DFT results

## AgAlSiTe4 in I-4
DFT (r2SCAN) results
refractive indices for light polarised (across c): 2.947
refractive indices for light polarised (along c): 2.949

## CdAs2 in I4122, No. 98
r²SCAN and r²SCAN+rVV10 results
refractive indices for light polarised (across c): 3.416
refractive indices for light polarised (along c): 3.744

## La3PtGa5O14 in P321, No. 150
DFT (r2SCAN) results
refractive indices for light polarised (across c): 2.006
refractive indices for light polarised (along c): 2.058

## Ag2CuAsO4 in P1
DFT (r2SCAN) results
refractive indices for light polarised (at θ = 28° from z and φ = −83° from x): 2.424
refractive indices for light polarised (at θ = 76° from z and φ = 34° from x): 2.493
refractive indices for light polarised (at θ = 66° from z and φ = 130° from x): 2.598

## CaMg2Al2N4 in Cm, No. 8
DFT (r2SCAN) results
refractive indices for light polarised (along b): 2.163
refractive indices for light polarised (along c): 2.170
refractive indices for light polarised (at θ = 46° from z and φ = 0° from x): 2.216

## InAlS3 in Cmc21, No. 36
DFT (r2SCAN) results
refractive indices for light polarised (along a): 2.405
refractive indices for light polarised (along b): 2.181
refractive indices for light polarised (along c): 2.413

## Ag4TiSe4 in I-42m, No. 121
r²SCAN and r²SCAN+rVV10 results
refractive indices for light polarised (across c): 2.820
refractive indices for light polarised (along c): 2.764

## SrPtTeO6 in P312, No. 149
DFT (r2SCAN) results
refractive indices for light polarised (across c): 2.137
refractive indices for light polarised (along c): 1.744